Al5P2As2Sb (I-4m2) was studied in GFN1-xTB (tight binding), where its incompressibility equals 69 GPa. Within DFT (PBEsol), Rb2SeO2F4 (I4/mmm) is found to have an incompressibility of 18 GPa. Within PET-MAD-S 1.6 (machine-learned potential), ordered RbCuSe0.5Te0.5 (P-6m2, hexagonal) is found to have an incompressibility of 34 GPa. Hf3NbC4 (Cmmm) was studied in MACE-MPA-0 (machine-learned potential), where its incompressibility equals 295 GPa. Within DFT (PBEsol), Ca2RhAgGa (Imm2, orthorhombic) is found to have an incompressibility of 66 GPa. Zr4TiGa (P4/mmm) was studied in DFT (PBEsol), where its incompressibility equals 106 GPa. Within DFT (PBEsol), MgCdZnSe3 (Cm) is found to have an incompressibility of 54 GPa. Within SevenNet-0 (machine-learned potential), MgY2ScP (P4/mmm, tetragonal) is found to have an incompressibility of 56 GPa. Within PET-MAD-S 1.6 (machine-learned potential), Zr3TiAg4In4 (P-43m) is found to have an incompressibility of 88 GPa. ordered Ta0.5Nb0.5N (Pmm2, orthorhombic) was studied in PET-MAD-S 1.6 (machine-learned potential), where its incompressibility equals 275 GPa. Within AM05, LiInS2 (P3m1, trigonal) is found to have an incompressibility of 46 GPa. Within DFT (PBEsol), Zr3TiIn2C2 (P3m1) is found to have an incompressibility of 130 GPa.